Crystal, Space group, Method, Result
CuGaO2, No. 99, r2SCAN+D3(BJ), density of states within about 0.2 eV of the Fermi energy 0.340 states/eV per atom; Fermi-surface average of vF 5.383 10⁵ m/s
HfMoSTe3, No. 156, r2SCAN+rVV10, density of states within about 0.2 eV of the Fermi energy 0.256 states/eV per atom